Computed values

1. Au3Cu [Pm-3m, cubic], Ta-for-Cu substitution, on 1 of 8 sublattice sites: AM05 density of states within about 0.4 eV of the Fermi energy 0.424 states/eV per atom
2. IrCoZn6 [Pmm2, orthorhombic], Mg-for-Zn substitution (site 1 of 4), on 1 of 24 sublattice sites: DFT-r2SCAN density of states within about 0.4 eV of the Fermi energy 0.418 states/eV per atom
3. W3MoCr2 [P4/mmm], (110) surface, 6.5 Å film: HSE12+SOC WF 4.92 eV
4. Cr3GaC2 [P63/mmc], Sb substituting for Cr (6-fold site), 1 in 24: PBEsol+DMFT maximum long-time d-shell magnetic moment in the paramagnetic phase 0.771 Bohr magnetons, largest equal-time local magnetic moment of any d shell 2.081 Bohr magnetons
5. Cu2InSn [Pmmn]: DFT (LDA) (remark: doubtful: it includes the strain energy of another functional's geometry) formation energy per atom 0.00 eV/atom
6. RhCo2Ni (110) [P4mm, tetragonal], 7.2 Å thick film: DFT-HSE06 (remark: doubtful: the cells may be in different spin or electronic states, so their differences needn't come from the stated change) magnetic moment per atom 1.54 Bohr magnetons per atom
7. Ti5Pd [P4/mmm], (110) surface, 8.2 Å film: BLYP (remark: doubtful: it includes the strain energy of another functional's geometry) surface energy per unit area 1.24 J/m^2
8. Hf6Zn7 (10-11) [R-3m, rhombohedral], 13.3 Å thick film: DFT-PBEsol surface energy per unit area 2.00 J/m^2
9. Ti2RuSi2 (100) [P4/mbm, tetragonal], 9.2 Å thick film: DFT-HSE06 calculated VBM–CBM gap 0.00 eV
10. PuGa6 [P4/nbm, tetragonal], Al-for-Ga substitution (5-fold site), on 1 of 24 sublattice sites: DFT-PBEsol (remark: not the ground state) cell length a 5.847 Å, length of lattice vector c 7.601 Å, average nearest-neighbor distance at the 5-coordinate dopant site 2.556 Å, relative change in volume per atom 0.249 %
11. Sr3Fe2CoO9 [P-3m1, trigonal], Ta-for-Sr substitution (site 1 of 2), on 1 of 9 sublattice sites: mBEEF (remark: doubtful: it includes the strain energy of another functional's geometry) substitution energy E_sub 0.97 eV
12. Na4AlGaF10 [C2/m]: HSE06+BSE binding energy E_bind of the lowest momentum-direct exciton 2.177 eV, spectral position of the lowest-energy bright exciton 6.452 eV, real part of the complex refractive index at 589 nm with excitonic effects 1.402